Computed values

SiSe2 [P-3m1] | LDA | energy relative to the Ibam structure -0.410 meV/atom
beryllium chloride (BeCl2) [Fm-3m] | PET-OMAD-S+D3(BJ) (machine-learned potential) | energy relative to the Ibam structure 981.9 meV/atom